Computed values

When the point defect Zn_In in InGa2N3 [P63mc] (1 out of 6) is calculated with RPBE, the theoretical widest gap in the density of states around E_F is 0.811 eV and the theoretical E_LUMO − E_HOMO is 0.000 eV.
When the point defect Cl_Se (next to 4 Hg) in Hg3Zn3S4Se2 [P3m1] (1 out of 6) is calculated with GGA-PBEsol, the a-axis length is 4.003 Å, the lattice parameter c is 20.29 Å, the doped-site bond distance d_avg, averaged over the 4 nearest neighbours is 2.858 Å and the relative variation of the volume per atom is 0.856 %.
We ran GGA-PBEsol on CoRuPt2Ni4Si8 [Cm] and found that its formation energy is -0.63 eV per atom.
When the (110) face of B2 RhAl [Pm-3m] (10.6 Å slab) is calculated with optB88-vdW (remark: doubtful: it includes the strain energy of another functional's geometry), the E_surf is 1.90 J m-2.